At the r2SCAN meta-GGA level, MnSiSm (space group P4/nmm, tetragonal) shows a formation energy of -0.65 eV atom⁻¹.
According to r2SCAN meta-GGA, Li2Ni2Si (space group R-3m, rhombohedral) has a formation energy of -0.34 eV atom⁻¹.
According to HSE06 hybrid DFT, perovskite GaNdO3 has a formation energy of -2.76 eV atom⁻¹.
At the HSE06+D3 level, LiSbS2 (space group R-3) shows a formation energy of -0.78 eV atom⁻¹.